When AgCuZnSiTe4 (space group I-4, No. 82) is calculated with an optimally tuned hybrid (PBE-based, with a spin-orbit correction), the calculated difference between the minimum direct gap and the fundamental gap with the optimally tuned hybrid functional is 0.00 eV.

We ran an optimally tuned hybrid (PBE-based, with a spin-orbit correction) on orthorhombic-I zirconium oxide (space group Pbca, No. 61) and found that its calculated difference between the minimum direct gap and the fundamental gap with the optimally tuned hybrid functional is 0.13 eV.

When Ba6ZrO8 (space group Fm-3m, No. 225) is calculated with an optimally tuned hybrid (PBE-based, with a spin-orbit correction), the calculated difference between the minimum direct gap and the fundamental gap with the optimally tuned hybrid functional is 0.00 eV.

We ran an optimally tuned hybrid (PBE-based, with a spin-orbit correction) on Cd3Te2Se (space group Cc, No. 9) and found that its calculated difference between the minimum direct gap and the fundamental gap with the optimally tuned hybrid functional is 0.00 eV.

We ran an optimally tuned hybrid (PBE-based, with a spin-orbit correction) on SrCu2GeS4 (space group P3221) and found that its calculated difference between the minimum direct gap and the fundamental gap with the optimally tuned hybrid functional is 0.06 eV.

We ran an optimally tuned hybrid (PBE-based, with a spin-orbit correction) on MgZnGe2As4 (space group I-4) and found that its calculated difference between the minimum direct gap and the fundamental gap with the optimally tuned hybrid functional is 0.00 eV.

When Ca2Ge3O8 (space group C2/m) is calculated with an optimally tuned hybrid (PBE-based, with a spin-orbit correction), the calculated difference between the minimum direct gap and the fundamental gap with the optimally tuned hybrid functional is 0.32 eV.

We ran an optimally tuned hybrid (PBE-based, with a spin-orbit correction) on cadmium(II) selenide (space group P63mc, No. 186) and found that its calculated difference between the minimum direct gap and the fundamental gap with the optimally tuned hybrid functional is 0.00 eV.

When AgCd2InS4 (space group Cm) is calculated with an optimally tuned hybrid (PBE-based, with a spin-orbit correction), the calculated difference between the minimum direct gap and the fundamental gap with the optimally tuned hybrid functional is 0.00 eV.

When MgBe2Se3 (space group Cmc21) is calculated with an optimally tuned hybrid (PBE-based, with a spin-orbit correction), the calculated difference between the minimum direct gap and the fundamental gap with the optimally tuned hybrid functional is 0.10 eV.

When SrY2S4 (space group Pnma, No. 62) is calculated with an optimally tuned hybrid (PBE-based, with a spin-orbit correction), the calculated difference between the minimum direct gap and the fundamental gap with the optimally tuned hybrid functional is 0.00 eV.

When Zr3TiO8 (space group I-42m, No. 121) is calculated with an optimally tuned hybrid (PBE-based, with a spin-orbit correction), the calculated difference between the minimum direct gap and the fundamental gap with the optimally tuned hybrid functional is 0.07 eV.

When orthorhombic Ag2SO4 (space group Fddd) is calculated with an optimally tuned hybrid (PBE-based, with a spin-orbit correction), the calculated difference between the minimum direct gap and the fundamental gap with the optimally tuned hybrid functional is 0.29 eV.

When Sc2TiO5 (space group Cmc21, No. 36) is calculated with an optimally tuned hybrid (PBE-based), the calculated difference between the minimum direct gap and the fundamental gap with the optimally tuned hybrid functional is 0.04 eV, the optimally tuned short-range exact-exchange fraction is 24.5 % and the ⟨r²⟩ − ⟨r⟩² of the Wannier function used for tuning is 1.08 Å².

We ran an optimally tuned hybrid (PBE-based, with a spin-orbit correction) on cubic double perovskite strontium aluminum tantalate and found that its calculated difference between the minimum direct gap and the fundamental gap with the optimally tuned hybrid functional is 0.00 eV.

When AgCuZnGeTe4 (space group I-4) is calculated with an optimally tuned hybrid (PBE-based, with a spin-orbit correction), the calculated difference between the minimum direct gap and the fundamental gap with the optimally tuned hybrid functional is 0.00 eV.

When KErTe2 (space group R-3m, No. 166) is calculated with an optimally tuned hybrid (PBE-based) (remark: 4f levels left out), the calculated difference between the minimum direct gap and the fundamental gap with the optimally tuned hybrid functional is 1.14 eV, the optimally tuned short-range exact-exchange fraction is 38.1 % and the ⟨r²⟩ − ⟨r⟩² of the Wannier function used for tuning is 3.18 Å².

When Mg2GaSbO6 (space group R3) is calculated with an optimally tuned hybrid (PBE-based, with a spin-orbit correction), the calculated difference between the minimum direct gap and the fundamental gap with the optimally tuned hybrid functional is 0.18 eV.

When wolframite-type scandium orthoniobate is calculated with an optimally tuned hybrid (PBE-based, with a spin-orbit correction), the calculated difference between the minimum direct gap and the fundamental gap with the optimally tuned hybrid functional is 0.04 eV.

We ran an optimally tuned hybrid (PBE-based, with a spin-orbit correction) on copper(I) tetracyanoborate (space group P-43m, No. 215) and found that its calculated difference between the minimum direct gap and the fundamental gap with the optimally tuned hybrid functional is 0.13 eV.

When La3SnS6 (space group Cm, No. 8) is calculated with an optimally tuned hybrid (PBE-based, with a spin-orbit correction), the calculated difference between the minimum direct gap and the fundamental gap with the optimally tuned hybrid functional is 0.03 eV.

When zinc-blende GeSi is calculated with an optimally tuned hybrid (PBE-based, with a spin-orbit correction), the calculated difference between the minimum direct gap and the fundamental gap with the optimally tuned hybrid functional is 1.36 eV.

When Hf2SeS5 (space group Pm, No. 6) is calculated with an optimally tuned hybrid (PBE-based, with a spin-orbit correction), the calculated difference between the minimum direct gap and the fundamental gap with the optimally tuned hybrid functional is 0.08 eV.

We ran an optimally tuned hybrid (PBE-based, with a spin-orbit correction) on orthorhombic silicon diarsenide and found that its calculated difference between the minimum direct gap and the fundamental gap with the optimally tuned hybrid functional is 0.15 eV.

We ran an optimally tuned hybrid (PBE-based, with a spin-orbit correction) on HgAuTeF (space group P21/m, No. 11) and found that its calculated difference between the minimum direct gap and the fundamental gap with the optimally tuned hybrid functional is 0.28 eV.

When BaGa2GeS6 (space group P1) is calculated with an optimally tuned hybrid (PBE-based, with a spin-orbit correction), the calculated difference between the minimum direct gap and the fundamental gap with the optimally tuned hybrid functional is 0.08 eV.

We ran an optimally tuned hybrid (PBE-based, with a spin-orbit correction) on CaZrN2 (space group R-3m, No. 166) and found that its calculated difference between the minimum direct gap and the fundamental gap with the optimally tuned hybrid functional is 0.68 eV.

When MgHgS2 (space group P-4m2, No. 115) is calculated with an optimally tuned hybrid (PBE-based, with a spin-orbit correction), the calculated difference between the minimum direct gap and the fundamental gap with the optimally tuned hybrid functional is 0.00 eV.

When orthorhombic zinc silicon nitride (space group Pna21, No. 33) is calculated with an optimally tuned hybrid (PBE-based, with a spin-orbit correction), the calculated difference between the minimum direct gap and the fundamental gap with the optimally tuned hybrid functional is 0.31 eV.

We ran an optimally tuned hybrid (PBE-based, with a spin-orbit correction) on chalcopyrite copper aluminium ditelluride and found that its calculated difference between the minimum direct gap and the fundamental gap with the optimally tuned hybrid functional is 0.00 eV.

When α-bismuth trioxide (space group P21/c, No. 14) is calculated with an optimally tuned hybrid (PBE-based, with a spin-orbit correction), the calculated difference between the minimum direct gap and the fundamental gap with the optimally tuned hybrid functional is 0.18 eV.

When PbSb2O6-type strontium metaantimonate (space group P-31m, No. 162) is calculated with an optimally tuned hybrid (PBE-based, with a spin-orbit correction), the calculated difference between the minimum direct gap and the fundamental gap with the optimally tuned hybrid functional is 0.22 eV.